Computed values

[SevenNet-l3i5+D3(BJ) (machine-learned potential)] lead aluminate [P21/m, No. 11]: lowest optical phonon at the zone centre (negative if imaginary) = 61.12 cm⁻¹
[DFT-r2SCAN] Ba2MgP2 (barium magnesium phosphide) [Cmc21, No. 36]: lattice constant a = 4.479 Å, lattice constant b = 16.96 Å, lattice constant c = 8.045 Å, density = 3.922 g/cm³, mean distance to the nearest neighbour = 2.854 Å